trigonal KCoZnH6 [#149] by DFT (r2SCAN) -> effective hole mass parallel to the ab plane 4.5 mₑ, m*_h,∥c 19 mₑ
tetragonal Cs2PbCrCl6 [#87] by r²SCAN+U+rVV10 -> effective hole mass parallel to the ab plane 4.3 mₑ, m*_h,∥c 2.1 mₑ
K2MgGeTe4 [I-42m] by r²SCAN+rVV10 -> effective hole mass parallel to the ab plane 0.60 mₑ, m*_h,∥c 1.2 mₑ
CsKSnSeS2 [C2/m] by r²SCAN+rVV10 -> b-axis hole mass m_h,b 1.2 mₑ, hole effective mass at 5° from the c* axis 2.7 mₑ, m_h at 5° to [100] 43 mₑ
trigonal BiNiV2O8 [#164] by r²SCAN+U -> effective hole mass parallel to the ab plane 17 mₑ, m*_h,∥c 1.8 mₑ
monoclinic SrEu(CN2)I2 [#8] by DFT (r2SCAN) -> b-axis hole mass m_h,b 47 mₑ
tetragonal KLiZnSe2 [#119] by DFT (r2SCAN) -> effective hole mass parallel to the ab plane 1.5 mₑ, m*_h,∥c 0.80 mₑ
trigonal PtRhSbO6 [#163] by DFT (r2SCAN) -> effective hole mass parallel to the ab plane 2.3 mₑ, m*_h,∥c 2.5 mₑ
monoclinic InMoO4 [#15] by r²SCAN+U -> hole effective mass perpendicular to the ab plane 2.2 mₑ, hole effective mass along the a axis 3.6 mₑ
Cs3Mn2Cl2F5 [I4/mmm] by r²SCAN+U -> effective hole mass parallel to the ab plane 28 mₑ, m*_h,∥c 25 mₑ
monoclinic K3TbCl6 [#14] by r²SCAN+rVV10 -> hole effective mass at 2° from the c* axis 7.5 mₑ, b-axis hole mass m_h,b 36 mₑ, m_h at 2° to [100] 36 mₑ
monoclinic LiNi2P3O10 [#11] by r²SCAN+U -> m_h at 2° to [100] 2.3 mₑ, b-axis hole mass m_h,b 4.2 mₑ, hole effective mass at 2° from the c* axis 35 mₑ